First-principles data

one I atom replacing one Sc atom 2.6 Å under the Sc-terminated (010) face of ScSi, axes labelled so that c < a < b | rev-vdW-DF2 | height h of I above the top atoms of the bare surface -3.26 angstrom | I offset from the lattice site 0.63 angstrom | shortest I–Si distance 2.57 angstrom | shortest I–Sc distance 3.05 angstrom | Bader net atomic charge Q(I) -0.62 e | maximum host-atom displacement 0.44 angstrom